Within DFT (PBEsol), InScAlN3 (space group Imm2) is found to have a lattice constant a of 3.102 angstrom, a b of 4.478 angstrom, a lattice parameter c of 9.312 angstrom, a ρ of 5.875 g/cc and a mean distance to the closest neighbouring atom of 2.125 angstrom.